rev-vdW-DF2 predicts that AlH3Cl_ads → AlH2Cl_ads + H_ads on aluminum-terminated theta-phase CuAl2(001) has a Al-H distance in the transition state (breaking bond) of 3.73 Å, a magnitude of the transition state's imaginary frequency (rigid slab) of 424 cm-1 and a zero-point correction to the forward barrier of -0.07 eV.
rev-vdW-DF2 predicts that the reaction AlH(dmap)* → Al(dmap)* + H* on Cu(111) (dmap: 1-dimethylamino-2-propoxide) has a Al-H distance in the transition state (breaking bond) of 2.11 Å, a magnitude of the transition state's imaginary frequency (rigid slab) of 411 cm-1, a net Bader charge on the adsorbate in the transition state of 0.68 e and a zero-point correction to the forward barrier of -0.06 eV.
rev-vdW-DF2 gives the elementary step AlH3Cl* → AlH2Cl* + H* at the Al/Sc-terminated (111) surface of Al3Sc (remark: the saddle has no imaginary mode on a rigid slab; the saddle is mainly another motion than the bond's breaking) a Al-H distance in the transition state (breaking bond) of 1.78 Å, a net Bader charge on the adsorbate in the transition state of -1.13 e and a zero-point correction to the forward barrier of 0.00 eV.
rev-vdW-DF2 gives the elementary step AlH2(CH3)* → AlH(CH3)* + H* at the Al/Ni-terminated (110) surface of NiAl a Al-H distance in the transition state (breaking bond) of 2.31 Å, a magnitude of the transition state's imaginary frequency (rigid slab) of 291 cm-1 and a net Bader charge on the adsorbate in the transition state of 0.31 e.
rev-vdW-DF2 predicts that the cleavage of surface-bound AlH into adsorbed Al and H atoms on the Al-terminated (110) facet of Al3Ta has a Al-H distance in the transition state (breaking bond) of 2.36 Å, a magnitude of the transition state's imaginary frequency (rigid slab) of 254 cm-1, a net Bader charge on the adsorbate in the transition state of -0.55 e and a zero-point correction to the forward barrier of -0.03 eV.